Computed values

Compound & Symmetry & System & Theory & Result \\
\hline
FePb & P6/mmm & spins up-up-down & GGA-PBEsol & average DOS within approximately ±0.2 eV of the Fermi level 1.211 states/eV per atom; spin polarization near the Fermi level 10.37 %; largest atomic spin magnetic moment 2.047 μ_B \\
GeSi8C & R3m & - & MS2 & average DOS within approximately ±0.2 eV of the Fermi level 0.027 states/eV per atom \\
Ni2W2Si3Ge & P4mm & +4.5% shear strain between [100] and [001] & HSE06 & average DOS within approximately ±0.2 eV of the Fermi level 0.553 states/eV per atom; energy relative to the unstrained structure 2.333 meV/atom; shearing stress (τ) 0.846 GPa \\
Hf5ZrC2P2 & Amm2 & +3% biaxial strain in the (100) plane, other dimensions held & HSE06 & average DOS within approximately ±0.2 eV of the Fermi level 0.317 states/eV per atom; energy relative to the unstrained structure 34.46 meV/atom; mean in-plane stress (negative in compression) 10.75 GPa \\
MoCo2Al & Fm-3m & - & LDA & average DOS within approximately ±0.2 eV of the Fermi level 1.221 states/eV per atom; avg. Fermi velocity v_F 2.035 10⁵ m/s; spin polarization near the Fermi level -34.87 %; largest atomic spin magnetic moment 0.794 μ_B \\
Nb6MoRu & Pmmm & - & AM05 & average DOS within approximately ±0.2 eV of the Fermi level 0.683 states/eV per atom \\
La2Ni4ZnGa3 & P-4m2 & - & LDA & average DOS within approximately ±0.2 eV of the Fermi level 0.777 states/eV per atom \\
La2FeTe & R-3m & on the lattice of La2GaTe & r²SCAN & average DOS within approximately ±0.2 eV of the Fermi level 0.790 states/eV per atom; avg. Fermi velocity v_F 2.765 10⁵ m/s; spin polarization near the Fermi level -12.67 %; Hill shear modulus 12.06 GPa; Young's modulus (Voigt–Reuss–Hill average) 32.60 GPa; elastic stiffness c11 53.41 GPa \\